DFT results

When Na2TiWO6 (space group P21/c) is calculated with r²SCAN, the ε∞ is 6.12, the minimum optical vibrational frequency is -184 cm-1, the highest Γ-point phonon frequency including LO–TO splitting is 935 cm-1, the maximum principal refractive index n_max is 2.49 and the maximum principal-axis Born charge Z* for Ti is 8.29 e.